Simulation summary

tetragonal TaAlCo₄Mo₂ (P-4m2); DFT (r2SCAN); volume 13 Å^3/atom
trigonal CaPAsO₆ (P312); DFT (PBEsol); volume 11 Å^3/atom
rhombohedral Cd₂Hg₅S₄Se₃ (R3m); PET-OMat-S (machine-learned potential); volume 28 Å^3/atom
tetragonal Au₄Cu₃Li (I4/mmm); DFT (PBEsol); volume 14 Å^3/atom